Computed values

Within r2SCAN meta-GGA, an O atom (bonded to 2 In, 1 Ga and 1 Zn; to 2 In and 1 Ga without the defect; 3.43 Å from the defect) at an O vacancy holding one H (charge +1; as H on metal; the missing O was bonded to 3 Ga and 1 Zn; nearest metals Ga at 2.1 Å, Zn at 2.2 Å, Ga at 2.4 Å, Ga at 2.5 Å and Ga at 3.1 Å) in a-InGaZnO4 (low density, 5.53 g/cc) (remark: such values missed their lab check; a learned potential made the glass; the structure isn't a minimum in HSE06) is found to have a ¹⁷O NMR quadrupolar coupling parameter C_Q of 3.31 MHz and an electric-field-gradient (EFG) asymmetry η of 0.22.